The (001) face of BiInS3 [Pnma, no. 62] (19.5 Å thick film) was studied in r2SCAN, where its electron affinity (EA) equals 4.25 eV.

The (100) face of Hf8Sn [I4/mmm, no. 139] (9.5 Å thick film) was studied in r2SCAN, where its average DOS within approximately ±0.2 eV of the Fermi level equals 1.054 states/eV per atom.

The point defect Zr_{Ti} in Cu3Au-type TiPt3 (25% Zr doping) was studied in r2SCAN, where its average DOS within approximately ±0.4 eV of the Fermi level equals 0.522 states/eV per atom.

The neutral point defect V_{W} (site 1 of 2) in W2Ru5Co [Amm2, no. 38] (supercell of 32 atoms) was studied in r2SCAN, where its average DOS within approximately ±0.4 eV of the Fermi level equals 0.898 states/eV per atom.